compound; space group; system; theory; remark; result
Mn3WO6; R-3; (11-20) surface; r²SCAN+U; with the H2O split; "E_ads(H2O) on a metal or metalloid ion -1.74 eV; adsorption energy difference (CO minus H2O) at a metal or metalloid cation site 1.19 eV"
orthorhombic YSbSe3; Pnma, #62; -; r2SCAN meta-GGA; -; "crystallographic density Dx 5.55 g/cm³; energy above the lowest-energy combination of other phases 69 meV/atom; cohesive energy Ec 4.02 eV atom⁻¹"
orthorhombic La2Pd5Zn5; Pmmm, #47; -; r2SCAN meta-GGA; -; bulk modulus B 109 GPa
GdBi; Fm-3m; -; r2SCAN meta-GGA; -; "weighted surface energy of the Wulff shape 0.54 J/m2; percentage of total facet area from the dominant form in the equilibrium morphology 100 %; flatness of the crystal's equilibrium form 1; particle elongation (Gibbs–Wulff construction) 1; energy of formation of a 5 nm nanocrystal -0.927 eV atom⁻¹"
Co3Ir; Pm-3m; (111) surface; r2SCAN meta-GGA; -; "adsorption energy of H2O calculated with the r²SCAN functional -0.43 eV; adsorption energy of NH3 calculated with the r²SCAN functional -0.92 eV; H2O adsorption energy minus NH3 adsorption energy with the r2SCAN meta-GGA functional 0.484 eV"
orthorhombic Mg2WO5(001) surface; Cmcm, #63; -; r2SCAN meta-GGA; -; surface energy σ 0.7 J/m2
monoclinic RbTlSe3; P21/c, #14; -; r²SCANh; -; theoretical bandgap 1.7 eV
(CS2)(S12); R-3m; -; r²SCAN+rVV10; -; "crystallographic density Dx 2.01 g/cm³; energy above the lowest-energy combination of other phases 65 meV/atom; cohesive energy Ec 3.32 eV atom⁻¹"
tetragonal gadolinium disilicide (GdSi2); I41/amd, #141; (107) facet; r2SCAN meta-GGA; -; surface energy σ 0.7 J/m2
orthorhombic potassium pentachloronitrosylruthenate(II) (K2RuONCl5); Pnma, #62; -; HSE06 hybrid DFT; -; theoretical smallest direct gap 3.32 eV
hexagonal yttrium oxide sulfide; P-3m1, #164; -; r2SCAN meta-GGA; -; average volume per atom 16 Å³/atom
tetragonal Sc8As3Se5; I4/mmm, #139; -; r2SCAN meta-GGA; -; magnetic moment per atom 0.0 μB/atom
rhombohedral magnesium cyanamide (MgCN2); R-3m, #166; start: r²SCAN; GW (G₀W₀@r²SCAN); -; theoretical bandgap 6.7 eV
tetragonal SrAg2Bi2; P4/nmm, #129; -; r²SCAN+rVV10; -; average volume per atom 28 Å³/atom
AgAsF6; Fm-3m; -; DD-RSH-CAM; -; theoretical Eg (DD-RSH-CAM) 8.41 eV
tetragonal Pd5TlS(001) surface; P4/mmm, #123; sites: 1; RPA, on RPBE's structures; -; "RPA adsorption energy of O 1.75 eV; RPA adsorption energy of OH 0.75 eV; E_ads(O) − E_ads(OH) (RPA) 1.00 eV"
monoclinic Ag2ZnSiO4; Pc, #7; -; r²SCAN+rVV10; -; ΔHf -1.6 eV atom⁻¹
zircon-type LuCrO4; -; -; HSE06 hybrid DFT; -; "maximum local magnetic moment 0.77 μ_B; magnetization 0.00 T; magnetic energy difference ΔE = E_other − EFM (lowest-energy other order) -2 meV per magnetic atom"
monoclinic lithium dichromate (Li2Cr2O7); C2/c, #15; (110) facet, no spin; r2SCAN meta-GGA; -; surface energy σ 0.3 J/m2
tetragonal LaPd2GaSi(111) surface; P4/nmm, #129; -; r2SCAN meta-GGA; -; surface energy σ 1.2 J/m2
tetragonal Pd4Au3Pb; I4/mmm, #139; -; r2SCAN meta-GGA; -; magnetic moment per atom 0.0 μB/atom
triclinic Mg4Ti5OsO16; P1, #1; -; r2SCAN meta-GGA; -; "crystallographic density Dx 4.54 g/cm³; energy above the lowest-energy combination of other phases 72 meV/atom; cohesive energy Ec 6.15 eV atom⁻¹"
orthorhombic HoGeSi; Cmcm, #63; neutral Si vacancy; r2SCAN meta-GGA; 4f moments left out; net moment change per monovacancy (ΔM_vac) 0.00 μ_B
triclinic Co4Si; P-1, #2; -; r2SCAN meta-GGA; -; "rigidity modulus 69 GPa; Young's modulus of elasticity 186 GPa"